Computed values

Q: What does GGA-PBEsol give for Ti4ZnInO2 [P-6m2, No. 187]?
A: The bulk modulus B0 is 150 GPa.

Q: What does r²SCAN+D3(BJ)-ATM+SOC give for TaNb3Pd4 [I4/mmm, No. 139]?
A: The ΔEf is -0.30 eV per atom.